{"formula": "a-Si0.77B0.23O1.3N0.39", "xc": "r2SCAN with HSE06's shift", "remark": "a learned potential made the glass", "computed Tauc optical gap [eV]": 5.622, "n at 633 nm": 1.582}
{"formula": "a-B2O3–P2O5–Al2O3 (59 mol% B2O3, 23 mol% P2O5, 18 mol% Al2O3)", "xc": "r2SCAN+rVV10", "remark": "a learned potential made the glass; this method failed its lab check; its conductivities tend to be low", "κ_AF(600 K) [W/(m K)]": 0.856}